First-principles data

| Formula | Case | Theory | Remark | Result |
|---|---|---|---|---|
| reaction AlH(N(CH3)3)* → Al(N(CH3)3)* + H* on Al-terminated D023-ZrAl3(110) | - | optB88-vdW//rev-vdW-DF2 | the same calculation in rev-vdW-DF2 missed its lab check | transition-state energy relative to the adsorbed reactant 0.36 eV |
| Al–acac bond scission in Al(acac)(CH$_3$)* yielding Al(CH$_3$)* + acac* on Ru(10-11) | acac: acetylacetonate | rev-vdW-DF2 | this method missed its lab check; the barrier may be too low, as DFT didn't follow the whole path | transition-state energy relative to the adsorbed reactant 1.09 eV |
| reaction MoCp2Cl2* → MoCpCl2* + (Cp)* on Mo(110) precovered with 14.3 Zn per nm² | slab cell with a surface area of 1.75 nm² | optB88-vdW//rev-vdW-DF2 | the same calculation in rev-vdW-DF2 missed its lab check on clean surfaces' barriers; the path may rise further; only an estimate, as no saddle converged | transition-state energy relative to the adsorbed reactant 1.47 eV; energy of the activated complex relative to the reactant in the gas phase 0.11 eV |
| the reaction Si2Cl6* → SiCl2SiCl3* + Cl* on Si-terminated CoSi2(111) precovered with 8.1 Cl per nm² | 1.12 nm² cell | r²SCAN+rVV10//rev-vdW-DF2 | the same calculation in rev-vdW-DF2 missed its lab check on clean surfaces' barriers; the surface itself rearranges; the saddle has no imaginary mode on a rigid slab; the layer rearranges into a higher form than its reference, and a lower one may exist; the saddle is mainly another motion than the bond's breaking | transition-state energy relative to the adsorbed reactant 4.22 eV |
| the reaction Rh(EtCp)(cod)* → Rh(EtCp)* + cod* on Rh(111) precovered with 5.7 NH per nm² | 1.57 nm² cell, cod: 1,5-cyclooctadiene | r²SCAN+rVV10//rev-vdW-DF2 | the same calculation in rev-vdW-DF2 missed its lab check on clean surfaces' barriers; the barrier may be too high, as the path starts above the reactants' lowest state; the energy of spin polarization is rev-vdW-DF2's; DFT didn't follow the whole path; the slab's lower magnetic state isn't used | transition-state energy relative to the adsorbed reactant 2.71 eV; energy of the activated complex relative to the reactant in the gas phase 1.44 eV |
| SiH$_2$I$_2$* dissociation to SiHI$_2$* and H* on C54-phase TiSi$_2$(131) with mixed Si/Ti termination (indexed with a < b < c) | - | r²SCAN+rVV10//rev-vdW-DF2 | the same calculation in rev-vdW-DF2 missed its lab check; an adsorbate has partly split; it probably has a faster way to split | transition-state energy relative to the adsorbed reactant 0.36 eV |
| the reaction chd* → cyclo[CH2CHCHCHCHCH]* + H* on Ir(111) precovered with 2.5 Me-amd per nm² | 1.61 nm² cell, Me-amd: N,N'-dimethylacetamidinate, chd: 1,3-cyclohexadiene | optB88-vdW//rev-vdW-DF2 | the same calculation in rev-vdW-DF2 missed its lab check on clean surfaces' barriers | transition-state energy relative to the adsorbed reactant 0.86 eV |
| the reaction SiClN(CH3)2* → N(CH3)2* + SiCl* on Mo/Si-terminated tetragonal MoSi2(110) | - | optB88-vdW//rev-vdW-DF2 | the same calculation in rev-vdW-DF2 missed its lab check | transition-state energy relative to the adsorbed reactant 0.88 eV |
| dissociation of SiBr$_2$Cl$_2$* into SiBrCl$_2$* and Br* on the Si-terminated HfSi(210) surface (lattice parameters b < c < a) | - | optB88-vdW//rev-vdW-DF2 | the same calculation in rev-vdW-DF2 missed its lab check | transition-state energy relative to the adsorbed reactant 0.18 eV; energy of the activated complex relative to the reactant in the gas phase -0.74 eV |
| elementary step Ni(cyclo[CCHCHCHCH])* → Ni* + cyclo[CCHCHCHCH]* over Ni$_2$Al$_3$(10-11) with Al termination | - | rev-vdW-DF2 | this method missed its lab check; the saddle is mainly another motion than the bond's breaking | transition-state energy relative to the adsorbed reactant 1.46 eV |
| the reaction Hf(NH)Br* → HfBr* + NH* on Hf/N-terminated HfN(100) | - | rev-vdW-DF2 | this method missed its lab check | transition-state energy relative to the adsorbed reactant 2.75 eV |
| the reaction H2* → 2 H* on Ni-terminated δ-Ni2Si(100) (axes b < a < c) precovered with 5.7 Cl per nm² | 1.05 nm² cell | optB88-vdW//rev-vdW-DF2 | the same calculation in rev-vdW-DF2 missed its lab check on clean surfaces' barriers; the barrier may be too high, as the path starts above the reactants' lowest state | transition-state energy relative to the adsorbed reactant 0.50 eV; E$_a$,rev (from separately adsorbed products) 0.46 eV; energy of the activated complex relative to the reactant in the gas phase 0.00 eV; coverage-induced shift of the transition-state energy from its clean-surface value, both relative to the gas phase 0.04 eV |